Simulation summary

dissociative electron attachment to gas-phase BFCl2 yielding BCl2⁻ + F was studied in B2GP-PLYP-D3(BJ)//ωB97X-D3(BJ) (remark: not checked against measurements), where its thermochemical threshold energy at 0 K equals 5.81 eV.
Within ωB97M-V//ωB97X-D3(BJ), dissociative electron attachment to gas-phase GeHBr yielding GeH⁻ + Br (remark: not checked against measurements) is found to have a thermochemical threshold energy at 0 K of 2.31 eV.
Within r2SCAN-D4//ωB97X-D3(BJ), the reaction SiH2(PH3)(g) + e⁻ → SiH(PH3)⁺(g) + H⁻(g) + e⁻ (remark: not checked against measurements) is found to have a thermochemical threshold energy at 0 K of 9.57 eV.
Within r2SCAN-D4//ωB97X-D3(BJ), the gas-phase dissociative ionization e⁻ + i-C3F7OCH3 → (CF3)2CFOCH2⁺ + H + 2 e⁻ (parent molecule: heptafluoroisopropyl methyl ether) is found to have a thermochemical threshold energy at 0 K of 12.11 eV.
Within ωB97M-V//ωB97X-D3(BJ), the gas-phase ion-pair formation e⁻ + YI2(OH) → YI(OH)⁺ + I⁻ + e⁻ (remark: not checked against measurements) is found to have a thermochemical threshold energy at 0 K of 7.01 eV.
Within r2SCAN-D4//ωB97X-D3(BJ), the gas-phase dissociative electron attachment e⁻ + MnMe(CO)2 → Mn(CO)2 + CH3⁻ (remark: not checked against measurements) is found to have a thermochemical threshold energy at 0 K of 1.69 eV.
the formation of the weakly bound complex SnH2⁺ plus free CF3 and 2 outgoing electrons by electron impact on gas-phase SnH2(CF3) was studied in CCSD(T)//ωB97X-D3(BJ) (remark: not checked against measurements), where its thermochemical threshold energy at 0 K equals 9.40 eV.
the reaction SbO2Br(g) + e⁻ → SbOBr(g) + O⁻(g) was studied in B2GP-PLYP-D3(BJ)//ωB97X-D3(BJ) (remark: not checked against measurements), where its thermochemical threshold energy at 0 K equals 0.82 eV.
Within r2SCAN-D4//ωB97X-D3(BJ), gas-phase W(CO)4⁺ production via e⁻ + W(CO)4(PF3) → W(CO)4⁺ + PF3 + 2e⁻ (remark: not checked against measurements) is found to have a thermochemical threshold energy at 0 K of 10.19 eV.
Within CCSD(T)//ωB97X-D3(BJ), the gas-phase dissociative electron attachment e⁻ + CHF2CF2 → C2F4⁻ + H (parent molecule: 1,1,2,2-tetrafluoroethyl radical) (remark: not checked against measurements) is found to have a thermochemical threshold energy at 0 K of 2.20 eV.
Within CCSD(T)//ωB97X-D3(BJ), the gas-phase dissociative ionization e⁻ + AlMeBr2 → AlBr2⁺ + CH3 + 2 e⁻ (remark: not checked against measurements) is found to have a thermochemical threshold energy at 0 K of 11.06 eV.
the gas-phase ion-pair formation e⁻ + AlCl3(NCMe) → AlCl3⁻ + MeCN⁺ + e⁻ (NCMe: acetonitrile) was studied in PBE0-D3(BJ)//ωB97X-D3(BJ) (remark: not checked against measurements), where its thermochemical threshold energy at 0 K equals 11.59 eV.
the gas-phase dissociative electron attachment e⁻ + YH2(NH2) → YH(NH2)⁻ + H was studied in ωB97M-V//ωB97X-D3(BJ) (remark: not checked against measurements), where its thermochemical threshold energy at 0 K equals 2.39 eV.
Within PBE0-D3(BJ)//ωB97X-D3(BJ), the gas-phase dissociative ionization e⁻ + BMe2Br → BMe2 + Br⁺ + 2 e⁻ (remark: not checked against measurements) is found to have a thermochemical threshold energy at 0 K of 16.26 eV.
Within CCSD(T)//ωB97X-D3(BJ), the gas-phase electron-impact dissociative ionization e + SiF2ClBr → SiFClBr⁺ + F + 2e (remark: not checked against measurements) is found to have a thermochemical threshold energy at 0 K of 14.75 eV.
Within PBE0-D3(BJ)//ωB97X-D3(BJ), the gas-phase dissociative electron attachment e⁻ + Ni(EtCp)F → NiF⁻ + EtCp (remark: not checked against measurements; a ground state's spin is unsure) is found to have a thermochemical threshold energy at 0 K of 2.13 eV.
electron attachment to an isolated Ta(SH)3 molecule with dissociation into neutral Ta(SH)2 and the SH⁻ anion was studied in r2SCAN-D4//ωB97X-D3(BJ) (remark: not checked against measurements; a ground state's spin is unsure; the neutral has a lower form), where its thermochemical threshold energy at 0 K equals 1.67 eV.
Within ωB97M-V//ωB97X-D3(BJ), the gas-phase dissociative electron attachment e⁻ + Mg(OH)(OiPr) → Mg(OH) + OiPr⁻ (remark: not checked against measurements) is found to have a thermochemical threshold energy at 0 K of 2.41 eV.
Within r2SCAN-D4//ωB97X-D3(BJ), the formation of the CH2⁺/CN⁻ ion pair in electron collisions with free CH2CN molecules (parent molecule: cyanomethyl radical) (remark: not checked against measurements) is found to have a thermochemical threshold energy at 0 K of 12.73 eV.
Within CCSD(T)//ωB97X-D3(BJ), the gas-phase dissociative ionization e⁻ + Si(NMe2) → Si⁺ + NMe2 + 2 e⁻ (remark: not checked against measurements) is found to have a thermochemical threshold energy at 0 K of 12.06 eV.
the gas-phase dissociative electron attachment e⁻ + SH(OiPr) → S(OiPr)⁻ + H was studied in ωB97M-V//ωB97X-D3(BJ) (remark: not checked against measurements), where its thermochemical threshold energy at 0 K equals 1.57 eV.
the reaction TiFCl2(g) + e⁻ → TiFCl⁺(g) + Cl⁻(g) + e⁻ was studied in CCSD(T)//ωB97X-D3(BJ) (remark: not checked against measurements), where its thermochemical threshold energy at 0 K equals 9.23 eV.
Within CCSD(T)//ωB97X-D3(BJ), the gas-phase dissociative electron attachment e⁻ + BH(OH)2 → BH(OH)⁻ + OH (remark: not checked against measurements) is found to have a thermochemical threshold energy at 0 K of 6.23 eV.
Within ωB97M-V//ωB97X-D3(BJ), the gas-phase dissociative electron attachment e⁻ + ScMe2(OH) → ScMe(OH) + CH3⁻ (remark: not checked against measurements) is found to have a thermochemical threshold energy at 0 K of 2.91 eV.